formula & case & functional & remark & a-axis lattice parameter [Å] \\
\hline
Zn+Ge co-substituted AlN in the zinc blende structure (cation site fractions: Zn 25%, Ge 25%) & unstressed, disorder represented by a single Al24Zn12Ge12N48 quasirandom cell & r2SCAN+rVV10 & not checked against measurements & 4.431 \\